Compound & System & Theory & Remark & Core-level Y 3d5/2 binding energy (from the vacuum level of the adsorbate-free surface, calibrated to one measured line) [eV] \\
\hline
hydroxylated cubic bixbyite Y2O3(111) (3.1 bridging OH/nm²) & surface Y atom (bonded to 5 O, and to O of the adsorbate; 1.3 Å below the adsorbate-free surface's top heavy atom) beside the adsorbed product of the step OH* + CF3COOH → O2CCF3* + H2O, areal coverage of 0.52 per square nanometer & PBEsol ΔSCF on r2SCAN+rVV10 geometries & its lab check passed, but had no case like this; its calibration, in a metal, may not carry over; the product may have lower forms; less sure for a transition metal in a compound & 160.04 \\